Computed values

crystal & system & functional & remark & Ru 5s AO contribution to the excess-electron MO (optimized anion) [%] & added-electron orbital character not attributable to occupied free-atom shells (geometry-optimized anion) [%] & root-mean-square (RMS) radius of the orbital occupied by the extra electron in the geometry-optimized anion [Å] \\
\hline
gaseous RuCp & name: (cyclopentadienyl)ruthenium & ωB97M-V//ωB97X-D3(BJ) & a ground state's spin is unsure & 83 & 10 & 2.4 \\